1. LaBC [I4mm, tetragonal], Ba atom occupying a La lattice site, 1 out of 8: BLYP density of states within about 0.4 eV of the Fermi energy 0.406 states/eV per atom
2. ordered Sn0.25Ge0.75 [P6_3mc, hexagonal], neutral Ge-on-Sn antisite defect, 32-atom supercell: TPSS density of states within about 0.4 eV of the Fermi energy 0.095 states/eV per atom
3. PbGe7 [P3m1, trigonal], neutral Ge self-interstitial, 32-atom supercell: DFT-LDA density of states within about 0.4 eV of the Fermi energy 0.213 states/eV per atom
4. NbSTe, 2D form: DFT (PBEsol) density of states within about 0.4 eV of the Fermi energy 0.620 states/eV per atom